DFT results

Within r2SCAN+rVV10, a Cl atom (bonded to 3 Mo of the surface) of reacted ClF3 (split into Cl (on Mo) and 3 × F (on Mo)) on Mo(110) (clean surface) (coverage 0.89 × 10¹⁴ cm⁻²) (remark: other products may be lower) is found to have a shortest Cl–Mo_surf bond distance of 2.50 angstrom, a d_max(Cl–Mo_surf) of 2.57 angstrom and a height relative to the topmost heavy atom of the surface before adsorption of 1.9 angstrom.